Computed values

optB86b-vdW on r2SCAN geometries predicts that vacancy-mediated migration of In in palladium silicide (P-62m, #189) (substitutional on the Pd site, paired with V_Pd) (remark: not checked against measurements; the host rearranges differently round the pair and the lone vacancy) has a solute–vacancy binding energy (positive = attractive) of 0.24 eV.
PBEsol on r2SCAN geometries gives Mo migration by the vacancy mechanism in V2N (P-31m) (on V's site, paired with a vacancy of V) (remark: not checked against measurements) a solute–vacancy binding energy (positive = attractive) of 0.23 eV.
DFT (r2SCAN) predicts that vacancy-mediated migration of Ir in copper dialuminide (I4/mcm, #140) (from substitutional Ir on the Al sublattice plus an Al vacancy, the most stable pair having Ir on an Cu site) (remark: not checked against measurements; a lower, disordered structure isn't counted; the host rearranges differently round the pair and the lone vacancy) has a solute–vacancy binding energy (positive = attractive) of 0.26 eV.
optB86b-vdW on r2SCAN geometries predicts that vacancy-mediated migration of Ir in titanium disilicide (Cmcm, #63) (substituting for Si, with an Si vacancy partner, cell setting a < c < b) (remark: not checked against measurements) has a solute–vacancy binding energy (positive = attractive) of -0.13 eV.
DFT (r2SCAN) predicts that vacancy-mediated migration of Ag in Ni₂Al₃ (P-3m1, #164) (substitutional on the Ni site, paired with V_Ni) (remark: not checked against measurements) has a solute–vacancy binding energy (positive = attractive) of 0.12 eV.
PBEsol on r2SCAN geometries predicts that vacancy-mediated migration of Si in vanadium nitride (P-6m2, #187) (on the V sublattice, in a pair with one V vacancy) (remark: not checked against measurements; a structure wasn't relaxed in its final electronic state) has a solute–vacancy binding energy (positive = attractive) of 0.55 eV.
PBEsol on r2SCAN geometries predicts that Y migration by the vacancy mechanism in TiN (Fm-3m) (on Ti's site, paired with a vacancy of Ti) (remark: not checked against measurements) has a solute–vacancy binding energy (positive = attractive) of 0.04 eV.
PBEsol on r2SCAN geometries gives vacancy-mediated migration of Sb in TiAlN₂ (I4₁/amd, #141) (ordered-alloy cell, substitutional defect at N as a complex with a N monovacancy) (remark: not checked against measurements) a solute–vacancy binding energy (positive = attractive) of 0.88 eV.
PBEsol on r2SCAN geometries gives K migration by the vacancy mechanism in OsAl (Pm-3m) (on Os's site, paired with a vacancy of Os) (remark: not checked against measurements) a solute–vacancy binding energy (positive = attractive) of 0.70 eV.
optB86b-vdW on r2SCAN geometries predicts that Mn migration by the vacancy mechanism in RhAl (Pm-3m) (on Al's site, paired with a vacancy of Al) (remark: not checked against measurements) has a solute–vacancy binding energy (positive = attractive) of -0.07 eV.
RPBE on r2SCAN geometries predicts that vacancy-mediated migration of Sn in zirconium disilicide (Cmcm, #63) (on Si's site, paired with a Si vacancy, axes c < a < b) (remark: not checked against measurements) has a solute–vacancy binding energy (positive = attractive) of 0.04 eV.
RPBE on r2SCAN geometries gives Fe migration by the vacancy mechanism in Mo2C (Pbcn) (on Mo's site, paired with a vacancy of Mo, axes a < c < b) (remark: not checked against measurements) a solute–vacancy binding energy (positive = attractive) of 0.27 eV.
PBEsol on r2SCAN geometries gives vacancy-mediated migration of Cd in zirconium diboride (P6/mmm, #191) (substitutional on the Zr site, paired with V_Zr) (remark: not checked against measurements; may not be converged with the cell's size) a solute–vacancy binding energy (positive = attractive) of -0.03 eV.
DFT (r2SCAN) gives vacancy-mediated migration of Rh in niobium nitride (P-6m2, #187) (substitutional on the N site, paired with V_N) (remark: not checked against measurements) a solute–vacancy binding energy (positive = attractive) of 0.93 eV.
DFT (r2SCAN) gives In migration by the vacancy mechanism in MoN (Pnma) (on Mo's site, paired with a vacancy of Mo, axes b < c < a) (remark: not checked against measurements; the perfect host can distort, which makes this less sure; a structure wasn't relaxed in its final electronic state) a solute–vacancy binding energy (positive = attractive) of 1.00 eV.
RPBE on r2SCAN geometries gives vacancy-mediated migration of Pd in tantalum disilicide (P6₂22, #180) (substitutional on the Si site, paired with V_Si) (remark: not checked against measurements) a solute–vacancy binding energy (positive = attractive) of -0.05 eV.
RPBE on r2SCAN geometries predicts that vacancy-mediated migration of Cd in hafnium carbide (Fm-3m, #225) (substitutional on the Hf site, paired with V_Hf) (remark: not checked against measurements; a lower resting form isn't counted) has a solute–vacancy binding energy (positive = attractive) of 2.30 eV.
PBEsol on r2SCAN geometries predicts that vacancy-mediated migration of La in molybdenum disilicide (I4/mmm, #139) (substitutional on the Si site, paired with V_Si) (remark: not checked against measurements; may not be converged with the cell's size) has a solute–vacancy binding energy (positive = attractive) of 2.32 eV.